Calculations on CuLi (P4/mmm) with DFT (PBEsol) (remark: doubtful: the cell and its end members may not have kept one structure) yield a ΔE_mix vs. Fm-3m Li and Fm-3m Cu of 28.74 meV per atom.